Calculated properties

Crystal; Symmetry; System; Theory; Remark; Result
amorphous InGaZnO4 of low density (4.75 g/cm³); -; "In atom (neighbours O at 2.05, 2.09, 2.09 and 2.15 Å; H at 1.85 Å; nearest metal Ga at 2.91 Å; 1.85 Å from the defect) at interstitial H (charge 0; as H on metal; nearest metals In at 1.8 Å, Ga at 3.0 Å, Ga at 3.6 Å, Zn at 3.6 Å and Zn at 4.3 Å)"; LAK on r2SCAN geometries; "a learned potential made the glass; the structure isn't a minimum in HSE06; this form is never the stable one in HSE06"; "net s spin on the atom (in its PAW sphere) -0.031 electrons; net p spin on the atom (in its PAW sphere) -0.013 electrons; net d spin on the atom (in its PAW sphere) 0.049 electrons"
SiO2 (amorphous, 4.1 surface OH per nm²); -; intact adsorbed EtSH, surface coverage 0.69 nm⁻²; r2SCAN on r2SCAN+rVV10 geometries; "one small patch, and a learned potential made the glass; the surface is metastable, as it has a lower form"; shift of the vacuum level by the adsorbate (relative to the adsorbate-free surface) 0.14 eV
first transition state in the aqueous cleavage of the Si-O bond of Si(OH)2F-OSi(OH)3 (a cluster model of SiO2) by water (helped by F⁻); -; "3 further explicit waters, etchant at 1 mol/L, associative path; at this point: Si-O forms"; B3LYP-D4/C-PCM; -; "Si-O distance (bond to the leaving group) 1.628 Å; magnitude of the imaginary frequency 147 cm-1; Si-O distance (forming bond) 2.250 Å; angle between the forming bond and the bond to the leaving group 85 degrees"
HfO2 (amorphous, 6.7 surface OH per nm²); -; "C atom (bonded to 3 H and Al; 0.3 Å below the adsorbate-free surface's top heavy atom) of intact adsorbed AlMe2(OiPr), surface coverage 0.84 nm⁻²"; PBEsol ΔSCF on r2SCAN+rVV10 geometries; "not checked against measurements; one small patch, and a learned potential made the glass"; core-level C 1s binding-energy shift (relative to C bonded to 3 H and Al in gaseous AlMe2(OiPr)) -2.39 eV
diamond cubic Si; Fd-3m; Ga on Si's site next to Zn on Si's site, charge 0, spin 1/2, about Cs symmetry, nucleus: Zn with 3 Si at 2.32 to 2.40 Å, part of the defect, 2.39 Å from the atom with the most spin; PBEsol on HSE06 geometries; "probably depends on the cell's size; the isotropic part lacks core polarization"; "isotropic ⁶⁷Zn hyperfine coupling a -4.53 MHz; axial ⁶⁷Zn hyperfine coupling b (A∥ = a + 2b) 5.84 MHz"
H-covered Ru(0001) (θ = 1 ML, fcc sites); -; "C atom (in C6H12; bonded to H and 2 C, and to Ru of the surface; C-C 1.49 to 1.54 Å, C-surface Ru 2.17 Å) of reacted 3-hexyne (turned into C6H11 (with H from the slab, on H and Ru)), surface coverage 0.99 nm⁻²"; r2SCAN on r2SCAN+rVV10 geometries; other products may be lower; "Bader charge of C (ground state) -0.18 e; Bader charge of C (with the core hole, counting its charge) -1.02 e; adsorbate's gain of Bader electrons with the core hole (which overstates the charge transfer) 0.83"
surface reaction Al(CH3)3(ads) + MoO2Cl2(ads) → Al(CH3)3Cl(ads) + MoO2Cl(ads) on Mo(111); -; -; harmonic transition-state theory on r2SCAN+rVV10//rev-vdW-DF2; "the same calculation in rev-vdW-DF2 missed its lab check on barriers; only an estimate, as no saddle converged"; "log10 of the forward rate constant in s⁻¹ (200 °C, per site at unit coverages) -10.7; log10 of the forward rate constant in s⁻¹ (300 °C, per site at unit coverages) -6.6; log10 of the forward rate constant in s⁻¹ (400 °C, per site at unit coverages) -3.7; log10 of the backward rate constant in s⁻¹ (300 °C, per site at unit coverages) 2.3"
vacant Al site on the Al/Ni-terminated (211) facet of NiAl (structure type CsCl); -; bulk-terminated surface; DFT-r2SCAN; "not checked against measurements; a lower path may exist"; "Vineyard attempt frequency (across [01-1]) 37 THz; magnitude of the saddle's imaginary frequency (across [01-1]) 2.1 THz"